Relaxed structures from a DFT study of these cases:
- an O vacancy with added S near the interface of orthorhombic Hf0.5Zr0.5O2(100) on amorphous SiO2
- an O vacancy near the interface of orthorhombic Hf0.5Zr0.5O2(100) on amorphous SiO2

They can include metastable forms and reference structures, such as a clean host or a free molecule. Learned potentials proposed many of the starting structures, and made any amorphous part.

A periodic cell (Hf25O173SSi37Zr25, charge +2), relaxed in r2SCAN:
261
Lattice="11.3069 0 0 0.0483 11.343 0 0 0 25.8547" pbc="T T T"
O 9.674 7.991 0.001
O 11.179 10.277 0.028
O 6.73 1.058 0.137
O 2.866 6.012 0.172
O 4.936 7.647 0.209
O 7.252 8.83 0.246
O 9.302 1.868 0.275
O 0.321 6.767 0.327
O 4.87 4.1 0.398
O 2.442 10.916 0.381
Zr 2.429 1.835 0.94
Zr 9.112 4.106 0.92
Hf 1.083 4.959 0.916
Hf 3.548 9.281 1.029
Zr 11.288 8.605 1.17
Zr 6.828 10.688 1.248
Hf 5.916 2.761 1.338
Zr 4.644 5.833 1.269
Hf 10.464 0.602 1.421
Hf 8.226 7.392 1.385
O 8.796 10.722 1.735
O 4.256 1.581 1.781
O 10.915 3.673 1.818
O 6.592 6.183 1.848
O 1.853 8.438 1.881
O 7.692 3.308 2.416
O 2.032 3.403 2.443
O 5.326 10.082 2.402
O 0.935 1.08 2.468
O 9.914 7.915 2.549
O 8.898 5.595 2.574
O 4.164 7.91 2.638
O 6.497 1.011 2.728
O 3.232 5.577 2.666
O 11.039 10.224 2.68
O 0.71 6.105 2.939
O 5.295 3.996 3.009
O 7.486 8.653 2.968
O 3.012 10.715 3.047
O 9.789 1.604 3.11
Zr 4.604 0.5 3.6
Zr 0.266 2.84 3.596
Zr 7.058 5.097 3.621
Zr 2.422 7.315 3.589
Zr 9.265 9.686 3.696
Hf 5.644 8.581 3.935
Hf 7.953 1.798 3.994
Hf 3.429 4.062 3.998
Hf 10.307 6.288 3.988
Hf 1.254 10.875 3.969
O 3.486 1.965 4.47
O 10.329 4.221 4.513
O 5.821 6.516 4.462
O 1.24 8.78 4.495
O 8.085 11.086 4.523
O 9.573 8.076 5.045
O 5.061 10.323 5.031
O 0.503 1.273 5.054
O 7.301 3.536 5.053
O 2.751 5.798 5.119
O 1.673 3.543 5.23
O 8.463 5.814 5.21
O 3.94 8.071 5.247
O 6.165 1.279 5.317
O 10.704 10.371 5.267
O 4.687 4.235 5.714
O 0.171 6.498 5.724
O 6.958 8.797 5.672
O 2.453 11.062 5.738
O 9.161 1.992 5.767
Zr 4.579 6.33 6.242
Zr 0.083 8.613 6.24
Zr 2.306 1.787 6.269
Zr 9.117 4.065 6.262
Zr 6.85 10.872 6.263
Hf 10.37 0.611 6.595
Hf 5.869 2.86 6.622
Hf 1.37 5.119 6.635
Hf 8.121 7.41 6.552
Hf 3.648 9.661 6.589
O 6.43 6.218 7.11
O 1.94 8.501 7.111
O 4.132 1.742 7.202
O 10.945 3.961 7.182
O 8.684 10.811 7.17
O 9.885 7.945 7.63
O 0.82 1.118 7.653
O 7.628 3.426 7.714
O 3.161 5.625 7.684
O 5.396 10.216 7.659
O 8.791 5.668 7.839
O 11.062 10.197 7.827
O 1.992 3.371 7.926
O 4.291 7.96 7.86
O 6.525 1.137 7.959
O 7.509 8.537 8.329
O 9.754 1.742 8.444
O 5.275 3.925 8.424
O 0.764 6.255 8.358
O 3.046 10.788 8.385
Zr 2.521 7.42 8.832
Zr 9.228 9.706 8.843
Zr 4.728 0.61 8.94
Zr 0.17 2.854 8.926
Zr 6.949 5.23 8.891
Hf 10.201 6.411 9.141
Hf 1.205 10.863 9.164
Hf 7.886 1.962 9.295
Hf 3.47 3.982 9.278
Hf 5.7 8.686 9.273
O 1.258 8.784 9.643
O 5.674 6.588 9.707
O 10.404 4.377 9.884
O 3.507 1.916 9.99
O 8.299 11.295 9.963
O 0.553 1.22 10.236
O 2.742 5.772 10.217
O 9.612 8.123 10.215
O 5.139 10.433 10.263
O 7.295 3.728 10.413
O 8.424 5.974 10.405
O 10.706 10.341 10.354
O 6.185 1.452 10.613
O 1.638 3.486 10.578
O 3.873 8.159 10.59
O 7.011 8.938 10.933
O 0.035 6.556 11.032
O 9.12 2.257 11.118
O 4.634 4.269 11.064
O 2.293 10.856 11.16
Zr 0.166 8.63 11.369
Hf 9.799 0.432 11.488
Zr 9.061 4.31 11.508
Zr 4.469 6.36 11.461
Zr 2.186 1.55 11.571
Hf 1.282 5.169 11.589
Zr 6.693 10.95 11.674
Hf 8.232 7.588 11.824
Hf 5.972 3.042 12.086
O 6.405 6.364 12.162
Hf 3.365 9.481 12.306
O 1.777 8.292 12.36
O 10.941 4.028 12.546
O 8.451 11.002 12.566
O 2.745 5.912 12.809
O 9.888 8.402 12.83
O 3.525 1.096 12.993
O 8.849 5.871 13.005
O 11.033 10.492 12.979
O 6.129 1.262 13.133
O 5.14 10.404 13.097
O 7.54 3.84 13.213
O 4.603 7.652 13.239
S 0.175 0.767 13.342
O 1.923 3.385 13.336
O 7.286 8.292 13.527
O 4.644 3.467 13.557
Si 6.128 7.211 13.594
Si 4.823 0.53 13.807
Si 0.425 3.918 13.948
Si 10.291 9.365 14.067
Si 7.889 5.175 14.159
O 2.729 9.874 14.186
O 0.749 5.483 14.289
Si 3.297 3.516 14.384
Si 2.304 6.086 14.407
O 6.554 6.012 14.637
O 0.29 8.81 14.789
O 11.187 2.864 14.963
O 3.148 4.941 15.148
O 2.416 7.445 15.201
Si 1.862 8.978 15.192
O 9.181 9.682 15.171
O 4.79 0.691 15.426
O 2.913 2.389 15.476
O 8.816 5.011 15.468
O 0.408 0.374 16.095
Si 11.128 1.862 16.262
Si 4.134 1.847 16.401
O 9.553 7.406 16.432
O 5.081 3.173 16.545
O 9.552 1.71 16.559
Si 9.218 8.988 16.674
O 1.779 9.57 16.704
Si 9.442 5.821 16.755
O 10.832 5.063 17.111
Si 0.578 10.533 17.218
O 7.513 3.14 17.317
O 0.596 2.691 17.405
O 10.467 9.73 17.41
O 7.793 9.16 17.45
Si 8.713 2.226 17.845
Si 6.048 3.617 17.772
O 3.681 1.414 17.891
O 8.609 5.632 18.098
Si 11.096 3.859 18.194
O 6.084 5.192 18.172
O 8.109 0.951 18.613
O 0.928 11.311 18.581
O 9.733 3.139 18.729
Si 7.068 8.945 18.926
Si 7.327 5.847 19.029
O 5.58 2.755 19.052
O 5.453 9.086 19.186
O 7.312 7.415 19.341
Si 4.264 1.867 19.364
O 0.685 4.362 19.396
O 1.302 6.936 19.722
O 7.782 10.009 19.908
Si 8.444 0.112 19.954
Si 0.307 10.957 20.034
O 4.72 0.55 20.149
O 10.066 11.297 20.08
O 0.496 9.374 20.158
O 3.301 2.689 20.392
O 7.49 5.071 20.428
Si 1.188 5.475 20.416
O 3.067 8.81 20.419
Si 1.552 8.269 20.616
Si 4.676 8.828 20.613
O 2.651 5.131 20.97
O 0.978 0.464 21.176
O 7.962 0.973 21.205
O 5.101 4.374 21.195
O 5.151 7.456 21.339
Si 3.591 3.926 21.439
Si 4.704 0.178 21.731
Si 6.597 4.637 21.704
O 0.181 5.551 21.682
O 5.087 9.953 21.71
O 1.127 7.946 22.152
O 7.229 3.291 22.308
O 3.276 0.434 22.382
Si 7.244 1.692 22.423
Si 1.707 0.667 22.581
O 5.758 1.077 22.561
O 6.498 5.8 22.829
Si 0.459 6.635 22.854
Si 5.447 7.033 22.877
O 3.416 3.673 23.038
O 1.414 2.146 23.171
O 4.077 6.678 23.651
O 10.397 6.796 23.688
O 6.155 8.234 23.728
O 1.244 10.923 23.681
O 8.112 1.387 23.764
O 1.598 6.178 23.894
Si 2.54 2.856 24.131
Si 2.818 6.934 24.662
O 3.332 1.734 24.973
O 2.638 8.466 25.162
Si 5.875 8.676 25.234
Si 7.931 1.891 25.26
Si 10.18 6.443 25.264
Si 1.14 11.101 25.261
O 1.889 3.583 25.487
O 10.679 4.786 25.504
O 7.438 3.394 25.627
O 5.2 10.1 25.628
O 0.597 1.228 25.791
O 8.636 5.894 25.811

A periodic cell (Hf25O173SSi37Zr25, charge +2), relaxed in r2SCAN:
261
Lattice="11.3069 0 0 0.0483 11.343 0 0 0 25.8547" pbc="T T T"
O 9.68 7.98 0.011
O 11.192 10.264 0.028
O 6.731 1.048 0.166
O 2.872 6.002 0.179
O 4.949 7.633 0.206
O 7.261 8.815 0.242
O 9.303 1.865 0.301
O 0.329 6.757 0.337
O 4.858 4.075 0.424
O 2.451 10.904 0.378
Zr 2.438 1.823 0.941
Zr 9.122 4.097 0.939
Hf 1.089 4.95 0.934
Hf 3.555 9.268 1.03
Zr 11.297 8.595 1.174
Zr 4.65 5.824 1.271
Zr 6.838 10.667 1.26
Hf 10.473 0.586 1.43
Hf 5.917 2.747 1.367
Hf 8.232 7.378 1.388
O 8.808 10.705 1.74
O 4.26 1.555 1.788
O 10.925 3.658 1.835
O 6.602 6.159 1.855
O 1.863 8.421 1.885
O 7.706 3.287 2.441
O 5.331 10.062 2.408
O 0.947 1.059 2.479
O 2.041 3.382 2.452
O 8.909 5.576 2.576
O 4.177 7.886 2.631
O 9.924 7.895 2.553
O 6.503 0.988 2.747
O 3.245 5.555 2.673
O 11.048 10.206 2.69
O 0.724 6.083 2.943
O 5.308 3.967 3.032
O 7.494 8.643 2.964
O 9.803 1.579 3.126
O 3.019 10.687 3.054
Zr 4.609 0.476 3.61
Zr 0.279 2.812 3.607
Zr 7.071 5.073 3.628
Zr 2.436 7.297 3.59
Zr 9.281 9.662 3.705
Hf 5.652 8.563 3.934
Hf 7.964 1.775 4.008
Hf 3.435 4.037 4.004
Hf 10.319 6.267 3.989
Hf 1.262 10.852 3.982
O 3.491 1.94 4.476
O 10.341 4.196 4.522
O 5.831 6.497 4.461
O 1.246 8.752 4.497
O 8.104 11.06 4.532
O 9.587 8.051 5.043
O 5.074 10.301 5.039
O 0.513 1.248 5.079
O 7.315 3.514 5.07
O 2.761 5.774 5.125
O 1.684 3.515 5.236
O 8.476 5.788 5.2
O 3.945 8.048 5.234
O 6.19 1.254 5.328
O 10.721 10.344 5.294
O 4.694 4.21 5.718
O 0.179 6.468 5.726
O 6.972 8.772 5.665
O 2.461 11.034 5.741
O 9.174 1.958 5.789
Zr 4.598 6.31 6.235
Zr 2.317 1.757 6.283
Zr 9.131 4.037 6.263
Zr 0.102 8.579 6.25
Zr 6.876 10.844 6.262
Hf 8.136 7.381 6.54
Hf 10.382 0.581 6.629
Hf 5.872 2.84 6.628
Hf 1.381 5.09 6.634
Hf 3.657 9.632 6.589
O 6.448 6.19 7.093
O 1.952 8.473 7.115
O 4.163 1.683 7.174
O 10.96 3.928 7.192
O 8.701 10.767 7.189
O 9.903 7.902 7.622
O 0.84 1.083 7.696
O 7.64 3.394 7.727
O 3.178 5.598 7.692
O 5.422 10.178 7.665
O 8.798 5.633 7.817
O 4.313 7.927 7.837
O 2.011 3.347 7.924
O 11.065 10.161 7.875
O 6.552 1.099 7.969
O 7.537 8.497 8.313
O 5.281 3.914 8.416
O 0.78 6.218 8.352
O 3.062 10.752 8.368
O 9.77 1.709 8.476
Zr 2.554 7.372 8.841
Zr 4.76 0.563 8.915
Zr 0.19 2.836 8.945
Zr 6.958 5.208 8.887
Zr 9.248 9.634 8.853
Hf 10.217 6.331 9.12
Hf 1.23 10.806 9.201
Hf 7.886 1.967 9.3
Hf 3.462 4.031 9.277
Hf 5.721 8.654 9.258
O 5.689 6.563 9.674
O 1.288 8.732 9.655
O 10.329 4.301 9.845
O 3.568 1.937 9.885
O 8.369 11.272 9.964
O 9.664 8.054 10.191
O 0.528 1.183 10.307
O 2.737 5.774 10.256
O 5.15 10.396 10.282
O 7.293 3.72 10.432
O 8.427 5.965 10.398
O 3.914 8.141 10.541
O 10.791 10.254 10.473
O 6.199 1.429 10.624
O 1.658 3.469 10.59
O 7.081 8.949 10.881
O 11.325 6.427 11.035
O 9.079 2.225 11.137
O 4.648 4.247 11.06
O 2.43 10.868 11.055
Hf 9.779 0.414 11.396
Zr 2.319 1.559 11.421
Zr 0.215 8.444 11.37
Zr 9.051 4.301 11.509
Zr 4.487 6.35 11.454
Zr 6.699 10.957 11.679
Hf 1.28 5.118 11.819
Hf 8.285 7.62 11.813
Hf 5.949 3.069 12.139
O 6.443 6.423 12.135
Hf 3.481 9.484 12.236
O 1.869 8.314 12.33
O 10.9 3.69 12.494
O 8.447 11.001 12.551
O 9.906 8.76 12.741
O 2.951 5.857 12.809
O 3.601 1.153 12.925
O 8.893 5.915 12.996
O 5.197 10.453 13.102
O 6.17 1.31 13.175
O 7.527 3.906 13.205
O 4.657 7.758 13.172
O 1.928 3.294 13.297
O 10.683 11.286 13.332
S 0.831 0.724 13.487
O 7.338 8.354 13.491
Si 0.347 2.869 13.647
O 4.607 3.548 13.622
Si 6.163 7.286 13.552
O 0.721 5.761 13.708
Si 4.85 0.576 13.813
Si 10.212 9.719 14.028
Si 7.905 5.238 14.146
O 2.859 9.928 14.115
Si 2.168 6.16 14.281
Si 3.227 3.597 14.42
O 0.332 9.22 14.537
O 6.572 6.096 14.608
O 10.992 2.87 15.069
O 2.302 7.526 15.089
Si 1.877 9.09 15.064
O 2.857 4.981 15.162
O 9.142 9.769 15.209
O 4.772 0.751 15.427
O 2.863 2.415 15.471
O 8.778 5.029 15.473
O 0.251 0.394 16.134
O 9.562 7.43 16.343
Si 4.095 1.902 16.396
Si 10.972 1.871 16.373
O 5.001 3.26 16.535
O 1.779 9.637 16.591
O 9.412 1.69 16.706
Si 9.421 5.858 16.726
Si 9.215 8.991 16.664
O 10.793 5.104 17.141
Si 0.568 10.522 17.199
O 7.431 3.244 17.336
O 10.495 9.669 17.41
O 0.479 2.683 17.491
O 7.8 9.141 17.469
Si 5.96 3.725 17.764
O 3.651 1.454 17.884
Si 8.588 2.325 17.945
O 8.548 5.749 18.054
Si 11.025 3.913 18.235
O 6.013 5.301 18.158
O 1 11.238 18.573
O 7.92 1.114 18.762
O 9.633 3.254 18.783
Si 7.056 8.972 18.943
O 5.489 2.868 19.042
Si 7.284 5.907 19.016
O 5.436 9.119 19.187
Si 4.222 1.92 19.357
O 0.656 4.401 19.411
O 7.286 7.456 19.418
O 1.271 6.981 19.739
O 10.006 0.04 19.867
O 7.774 10.054 19.899
Si 8.42 0.161 19.968
Si 0.281 10.979 20.005
O 4.731 0.614 20.131
O 0.419 9.403 20.238
O 3.246 2.711 20.398
O 7.448 5.059 20.374
Si 1.174 5.514 20.421
O 3.025 8.865 20.411
Si 1.516 8.31 20.642
Si 4.64 8.862 20.606
O 2.643 5.168 20.962
O 0.893 0.499 21.178
O 5.075 4.366 21.224
O 8.064 0.898 21.333
O 5.096 7.488 21.34
Si 3.555 3.945 21.445
Si 4.687 0.222 21.708
Si 6.587 4.635 21.675
O 0.176 5.572 21.694
O 5.057 9.993 21.694
O 1.138 7.958 22.183
O 3.241 0.482 22.325
O 7.246 3.291 22.261
Si 7.256 1.695 22.442
O 5.755 1.102 22.543
Si 1.671 0.686 22.564
O 6.506 5.82 22.781
Si 0.464 6.643 22.872
Si 5.438 7.039 22.861
O 3.368 3.689 23.042
O 1.375 2.153 23.182
O 4.088 6.655 23.659
O 10.402 6.793 23.705
O 6.146 8.238 23.717
O 1.253 10.928 23.674
O 8.094 1.417 23.802
O 1.603 6.17 23.903
Si 2.511 2.855 24.134
Si 2.828 6.92 24.667
O 3.313 1.726 24.959
O 2.651 8.454 25.164
Si 5.881 8.666 25.23
Si 7.926 1.893 25.3
Si 10.186 6.432 25.277
Si 1.148 11.094 25.257
O 1.884 3.573 25.503
O 10.685 4.776 25.522
O 5.209 10.089 25.636
O 7.43 3.393 25.668
O 0.6 1.216 25.801
O 8.641 5.882 25.816

A periodic cell (Hf25O173SSi37Zr25, charge +3, net moment 1 μB), relaxed in r2SCAN:
261
Lattice="11.3069 0 0 0.0483 11.343 0 0 0 25.8547" pbc="T T T"
O 11.17 10.271 0.027
O 6.736 1.073 0.139
O 2.813 6.001 0.068
O 4.71 7.782 0.223
O 9.3 1.882 0.283
O 0.312 6.752 0.296
O 7.153 8.809 0.271
O 2.437 10.859 0.344
O 4.858 4.16 0.417
Zr 9.094 4.114 0.927
Hf 1.046 4.942 0.933
Zr 2.433 1.841 0.957
Zr 4.607 5.924 1.229
Zr 11.31 8.59 1.159
Hf 5.903 2.797 1.334
Hf 3.64 9.516 1.334
Zr 6.858 10.723 1.256
Hf 10.474 0.605 1.418
Hf 8.217 7.407 1.377
O 1.941 8.426 1.748
O 8.809 10.719 1.715
O 4.265 1.574 1.796
O 10.902 3.68 1.835
O 6.546 6.228 1.83
O 7.688 3.323 2.415
O 0.953 1.077 2.476
O 2.022 3.411 2.453
O 9.924 7.924 2.536
O 5.369 10.117 2.466
O 3.217 5.591 2.607
O 8.869 5.619 2.572
O 6.515 1.035 2.728
O 4.182 7.941 2.728
O 11.058 10.224 2.671
O 0.705 6.14 2.912
O 5.299 3.98 3.031
O 7.505 8.657 2.985
O 3.041 10.709 3.025
O 9.8 1.6 3.109
Zr 0.267 2.847 3.615
Zr 7.047 5.108 3.624
Zr 2.417 7.312 3.6
Zr 4.674 0.56 3.664
Zr 9.28 9.691 3.7
Hf 7.974 1.817 4.001
Hf 3.434 4.078 3.984
Hf 10.296 6.305 3.986
Hf 5.687 8.581 4
Hf 1.248 10.895 3.986
O 3.487 1.981 4.464
O 10.335 4.238 4.507
O 5.841 6.524 4.482
O 1.258 8.792 4.453
O 8.092 11.096 4.519
O 9.583 8.089 5.042
O 0.508 1.284 5.06
O 7.308 3.554 5.054
O 2.765 5.81 5.086
O 5.069 10.342 5.05
O 1.682 3.554 5.231
O 8.476 5.826 5.212
O 6.16 1.296 5.301
O 3.964 8.076 5.292
O 10.735 10.381 5.26
O 4.683 4.242 5.713
O 0.195 6.516 5.698
O 6.977 8.814 5.698
O 2.47 11.073 5.72
O 9.169 2.002 5.765
Zr 0.094 8.62 6.245
Zr 2.313 1.801 6.285
Zr 9.12 4.078 6.273
Zr 4.586 6.333 6.269
Zr 6.863 10.892 6.284
Hf 10.376 0.62 6.611
Hf 5.868 2.881 6.632
Hf 1.37 5.128 6.635
Hf 8.135 7.413 6.57
Hf 3.657 9.673 6.609
O 6.44 6.228 7.115
O 1.942 8.514 7.104
O 4.142 1.744 7.197
O 10.954 3.973 7.176
O 8.698 10.815 7.167
O 9.905 7.949 7.624
O 0.831 1.124 7.654
O 7.633 3.434 7.714
O 3.155 5.636 7.673
O 5.413 10.221 7.669
O 8.797 5.677 7.842
O 11.068 10.206 7.828
O 6.535 1.145 7.947
O 1.998 3.378 7.927
O 4.29 7.97 7.88
O 0.766 6.261 8.348
O 7.525 8.536 8.338
O 9.764 1.751 8.435
O 5.274 3.936 8.418
O 3.054 10.799 8.385
Zr 2.524 7.424 8.845
Zr 0.179 2.861 8.936
Zr 6.957 5.234 8.905
Zr 9.238 9.708 8.855
Zr 4.741 0.615 8.952
Hf 10.211 6.411 9.15
Hf 1.213 10.866 9.175
Hf 7.897 1.963 9.3
Hf 3.473 3.982 9.294
Hf 5.709 8.688 9.284
O 1.259 8.787 9.639
O 5.682 6.59 9.707
O 10.4 4.376 9.876
O 3.513 1.92 9.993
O 8.311 11.298 9.957
O 0.558 1.227 10.239
O 2.744 5.776 10.218
O 9.623 8.123 10.215
O 5.144 10.436 10.267
O 7.301 3.726 10.408
O 8.43 5.975 10.409
O 10.715 10.344 10.359
O 6.192 1.45 10.605
O 1.644 3.493 10.584
O 3.882 8.162 10.591
O 7.022 8.942 10.935
O 0.043 6.552 11.032
O 9.125 2.253 11.115
O 4.643 4.273 11.06
O 2.291 10.852 11.161
Zr 0.175 8.63 11.378
Hf 9.81 0.433 11.499
Zr 9.062 4.307 11.514
Zr 4.474 6.365 11.465
Zr 2.191 1.545 11.585
Hf 1.288 5.171 11.61
Zr 6.7 10.947 11.68
Hf 8.239 7.587 11.833
Hf 5.97 3.037 12.089
O 6.408 6.374 12.161
O 1.793 8.274 12.349
Hf 3.373 9.479 12.319
O 10.943 4.008 12.534
O 8.46 10.998 12.564
O 2.772 5.893 12.815
O 9.896 8.39 12.832
O 3.532 1.071 12.994
O 8.847 5.863 13.009
O 11.046 10.472 12.979
O 6.134 1.256 13.13
O 5.157 10.394 13.103
O 7.533 3.838 13.204
O 4.607 7.662 13.236
O 1.925 3.355 13.334
S 0.19 0.743 13.353
O 7.294 8.293 13.532
O 4.639 3.451 13.551
Si 6.129 7.219 13.596
Si 4.836 0.519 13.815
Si 0.424 3.89 13.939
Si 10.303 9.349 14.073
Si 7.877 5.17 14.157
O 0.757 5.464 14.248
O 2.73 9.856 14.192
Si 3.296 3.49 14.389
Si 2.314 6.063 14.409
O 6.542 6.01 14.631
O 0.3 8.781 14.785
O 11.183 2.83 14.946
O 3.137 4.91 15.157
O 2.426 7.421 15.2
Si 1.869 8.953 15.198
O 9.197 9.686 15.173
O 4.806 0.678 15.432
O 2.923 2.361 15.478
O 8.791 4.995 15.469
O 0.401 0.335 16.119
Si 11.124 1.828 16.252
Si 4.149 1.836 16.408
O 9.533 7.395 16.405
O 5.096 3.161 16.539
O 9.549 1.695 16.556
Si 9.434 5.811 16.741
Si 9.214 8.976 16.67
O 1.783 9.535 16.71
O 10.832 5.047 17.06
Si 0.579 10.488 17.236
O 7.525 3.145 17.327
O 0.607 2.665 17.375
O 7.788 9.167 17.44
O 10.47 9.686 17.427
Si 8.726 2.228 17.847
Si 6.058 3.626 17.764
O 3.695 1.419 17.902
Si 11.117 3.851 18.144
O 6.097 5.207 18.14
O 8.634 5.641 18.107
O 8.118 0.963 18.626
O 0.947 11.219 18.619
O 9.762 3.142 18.714
Si 7.065 8.958 18.915
Si 7.331 5.858 19.012
O 5.578 2.792 19.061
O 5.45 9.113 19.18
O 0.759 4.378 19.296
O 7.299 7.425 19.325
Si 4.273 1.89 19.371
O 1.345 6.963 19.714
O 7.782 10.014 19.903
Si 8.445 0.115 19.961
Si 0.305 10.936 20.077
O 10.067 11.289 20.09
O 4.736 0.579 20.163
O 0.483 9.366 20.337
O 3.309 2.708 20.404
O 7.475 5.081 20.413
Si 1.171 5.483 20.356
O 3.072 8.842 20.463
Si 4.687 8.862 20.612
Si 1.579 8.254 20.672
O 2.575 5.115 21.039
O 0.973 0.505 21.178
O 7.956 0.974 21.213
O 5.069 4.448 21.213
O 5.164 7.485 21.329
Si 3.576 3.94 21.458
O 0.044 5.562 21.527
Si 4.712 0.2 21.741
Si 6.586 4.664 21.693
O 5.106 9.977 21.716
O 1.218 7.806 22.208
O 7.201 3.309 22.295
O 3.276 0.438 22.39
Si 7.24 1.711 22.421
Si 1.708 0.676 22.58
O 5.758 1.093 22.587
O 6.525 5.838 22.821
Si 0.4 6.504 22.786
Si 5.439 7.036 22.854
O 3.443 3.649 23.061
O 1.417 2.144 23.202
O 4.045 6.574 23.552
O 1.524 5.824 23.744
O 10.389 6.75 23.673
O 1.244 10.916 23.674
O 8.119 1.424 23.762
O 6.016 8.25 23.78
Si 2.551 2.847 24.149
Si 2.713 6.661 24.447
O 2.284 8.23 24.836
O 3.345 1.73 25.002
Si 7.933 1.91 25.259
Si 10.163 6.437 25.256
Si 5.751 8.729 25.278
Si 1.127 11.094 25.253
O 1.898 3.567 25.52
O 10.657 4.773 25.514
O 7.425 3.409 25.634
O 5.156 10.182 25.713
O 0.606 1.22 25.801
O 8.621 5.901 25.811
O 9.669 7.996 25.845
